Calculated properties

gaseous Fe(iPr-amd)2⁻, quartet, anion of: bis(N,N'-diisopropylacetamidinato)iron / ωB97X-D3(BJ) (remark: more diffuse functions might bind the anion more; the ion is at best metastable) / Hirshfeld atomic charge of Fe 0.07 e / Hirshfeld charge on each N,N'-diisopropylacetamidinato ligand -0.54 e / Hirshfeld spin on Fe 2.88 / Hirshfeld spin population on each N,N'-diisopropylacetamidinato ligand 0.06